First-principles data

At the PBEsol+DMFT level, TaMn2Co3 (Cmmm, #65) shows a largest persistent d-electron local moment in the paramagnet of 3.476 μ_B and an instantaneous d-shell moment (maximum over sites) of 3.644 μ_B.